Calculated properties

V_O near the SiO$_{2}$/relaxed Si$_{0.25}$Ge$_{0.75}$(001) interface, a-SiO$_{2}$ side, 1.5 Å from interface 1, site with 2 Si nearest neighbors / DFT (r2SCAN) (remark: one site in one model; one charge is only metastable; not converged with the cell's size; the same calculation in HSE06 missed its lab check) / ε(+2/+1) − E$_{VBM}$, Si$_{0.25}$Ge$_{0.75}$: -0.55 eV / ε(+2/0) − E$_{VBM}$, Si$_{0.25}$Ge$_{0.75}$: -1.29 eV